Calculated properties

| Compound | Symmetry | System | Functional | Remark | Result |
|---|---|---|---|---|---|
| orthorhombic Pb7HgTe8 (lead mercury telluride) | Pmmm | Sb substituting for Pb (Sb_Pb) (site 2 of 4), 1 out of 14 | LAK | - | calculated energy separation between the highest filled and lowest empty states 0.000 eV |
| rhombohedral ordered In0.2Ga0.2Al0.6P | R3m | - | PET-OMat-S (machine-learned potential) | - | volume 22 Å³/atom |
| rhombohedral Co-Ni-Cu compound CoNi2Cu | R-3m | (11-20) surface plane, film 4.9 angstroms in thickness | PET-OMat-S (machine-learned potential) | - | surface energy per unit area 2.3 J/m² |
| stannite Cu2HgSnTe4 | - | Br substituting for Te (Br_Te), 1 out of 16 | HSE | - | substitutional energy 0.3 eV |
| hexagonal Mg-Ga compound MgGa | P-6m2 | (11-20) surface plane, film 6.3 angstroms in thickness | rev-vdW-DF2 | - | electron work function 3.5 eV |
| rhombohedral Li2HCl | R-3m | (11-20) surface plane, film 15.0 angstroms in thickness | r²SCAN | - | E_vac − E_VBM 5.7 eV |
| hexagonal Cs2NaAs (cesium sodium arsenide) | P6_3/mmc | - | GGA-PBEsol | doubtful: it relaxed to a cell whose proportions differ from the given one's by over 8% | average electron effective mass 0.15 m_e |
| trigonal ScHf2B6 (scandium hafnium boride) | P-31m | Zr substituting for Hf (Zr_Hf), 1 out of 12 | PET-MAD-S 1.6 (machine-learned potential) | - | substitutional energy 0.0 eV |
| monoclinic Sn4PtS9Se | Cm | ultrathin sheet, 2 layers thick | optB86b-vdW | doubtful | electron affinity (EA) 5.2 eV |
| hexagonal Mn-Al compound MnAl5 | P-62m | neutral vacancy on the Mn sublattice (V_Mn), 36-atom simulation cell, Mn-rich chemical potentials | r2SCAN+rVV10 | doubtful: the cells may be in different spin or electronic states, so their differences needn't come from the stated change | formation energy E_f 1.8 eV |
| orthorhombic SrCuS2 (strontium copper sulfide) | Cmcm | (0 0 1) surface plane, film 4.5 angstroms in thickness | PBEsol+DMFT | - | highest long-lived on-site d-electron moment in the paramagnetic (PM) phase 0.000 Bohr magnetons; maximum short-time (τ = 0) d-shell moment 0.491 Bohr magnetons |
| tetragonal Cs2NiPdC4N4Br2 | I4/mmm | - | HSE | doubtful: it includes the strain energy of another functional's geometry | mixing enthalpy with respect to I4/mmm CsNiC2N2Br and I4/mmm CsPdC2N2Br -36.91 meV per atom |